Formula; Space group; System; Method; Remark; Result
cubic Rh; Fm-3m, No. 225; under uniaxial strain perpendicular to (111), in-plane lattice parameters fixed; r2SCAN; "run without spin, though a magnetic state lies lower at the highest stress; past the first instability in r2SCAN"; "in-plane normal stress (along [1-10], at the highest stress, positive in tension) 15.8 GPa; in-plane normal stress (perpendicular to [1-10] in the plane, at the highest stress, positive in tension) 15.8 GPa; shortest Rh-Rh distance (among the unstrained crystal's neighbours, at the highest stress) 2.69 Å; longest Rh-Rh distance (among the unstrained crystal's neighbours, at the highest stress) 3.07 Å"
rhombohedral LiTaO3; R3c, No. 161; structure type LiNbO3, uniaxial strain ⊥ (11-20), laterally clamped; r2SCAN; -; "in-plane normal stress (along [1-100], at the highest stress, positive in tension) 1.57 GPa; in-plane normal stress (perpendicular to [1-100] in the plane, at the highest stress, positive in tension) 3.46 GPa; shortest Li-O distance (among the unstrained crystal's neighbours, at the highest stress) 2.1 Å; longest Li-O distance (among the unstrained crystal's neighbours, at the highest stress) 2.52 Å; shortest Ta-O distance (among the unstrained crystal's neighbours, at the highest stress) 1.9 Å; longest Ta-O distance (among the unstrained crystal's neighbours, at the highest stress) 2.20 Å"